Q: What does r2SCAN give for Hf4Ba5O13 (space group #139) (+2% uniaxial strain along [001], other dimensions held)?
A: The hole mass (harmonic mean over directions) is 1.618 m_e, the energy relative to the unstrained cell is 4.371 meV/atom and the uniaxial stress, positive in tension is 4.733 GPa.

Q: What does r2SCAN give for CdGaAsSe (space group R3m)?
A: The bulk modulus is 60 GPa.

Q: What does r2SCAN give for Cd3CaO4 (space group Cmmm) (+0.5% biaxial strain in the (001) plane)?
A: The calculated smallest direct gap is 0.735 eV.

Q: What does HSE06 give for Re2Nb2Se5Te3 (space group #156)?
A: The net magnetic moment is 0.16 μB/atom.

Task: estimate the r2SCAN result for ordered Mg0.4Hg0.6Te (space group #119) (-0.8% biaxial strain in the (001) plane).
Answer: volume 34.6 Å³/atom

Q: What does B1WC give for LiSb3O4Cl2 (space group #38)?
A: The volume is 15.8 Å³/atom.

Q: What does SevenNet-0 (machine-learned potential) give for Co6BaAs2 (space group #123) (+2.4% biaxial strain in the (001) plane)?
A: The energy relative to the unstrained cell is 5.484 meV/atom and the mean in-plane stress, positive in tension is 2.061 GPa.

Q: What does r2SCANh give for VCrRbCl6 (space group #163)?
A: The calculated band gap is 1.58 eV.

Task: estimate the PBEsol result for CaGeTe2 (space group #123) (remark: doubtful).
Answer: hole mass (harmonic mean over directions) 0.119 m_e

Q: What does PET-OMat-S (machine-learned potential) give for Au2GeSe3 (space group Imm2)?
A: The lowest optical phonon at the zone centre (negative if imaginary) is 22.31 cm⁻¹.

Task: estimate the r2SCAN result for TiMnO4 (space group P21/c).
Answer: net magnetic moment 0.00 μB/atom

Task: estimate the r2SCAN result for SnNiCu2 (space group #123).
Answer: density of states within about 0.2 eV of the Fermi level 0.421 states/eV per atom and mean Fermi velocity 7.414 10⁵ m/s

Task: estimate the DD-r2SCANH result for PbCrF4 (space group C2/m).
Answer: calculated band gap 5.28 eV

Q: What does PBEsol+SOC give for WTiN (space group #129)?
A: The density of states within about 0.2 eV of the Fermi level is 0.640 states/eV per atom.

Task: estimate the HISS result for Cu5NiCo4 (space group #156).
Answer: density of states within about 0.2 eV of the Fermi level 0.261 states/eV per atom, spin polarisation near the Fermi level -14.87 % and largest spin moment on one atom 2.121 μB

Q: What does HSE06 give for NiAu4 (space group Immm) (on the lattice of PdAu4)?
A: The calculated band gap is 0.00 eV.